Computed values

[LDA (VWN)] ScAgTe2 (space group R3m) (remark: doubtful: it includes the strain energy of another functional's geometry): energy relative to the P3̄m1 phase = 16.31 meV atom⁻¹
[N12] Ag₂Se₂Sr (space group R3̄m): energy relative to the P3̄m1 phase = 77.19 meV atom⁻¹